| compound | case | method | remark | Maxwellian-averaged ionization rate coefficient at an electron temperature of 2 eV [m³/s] | Maxwellian-averaged ionization rate coefficient at an electron temperature of 3 eV [m³/s] | Maxwellian-averaged ionization rate coefficient at an electron temperature of 5 eV [m³/s] | Maxwellian-averaged ionization rate coefficient at an electron temperature of 10 eV [m³/s] |
|---|---|---|---|---|---|---|---|
| gaseous HCOCl | name: formyl chloride | binary-encounter-Bethe (BEB) theory on Hartree-Fock orbitals with an ωB97M-V threshold | not checked against measurements | 6.7e-17 | 7.3e-16 | 5.9e-15 | 3.6e-14 |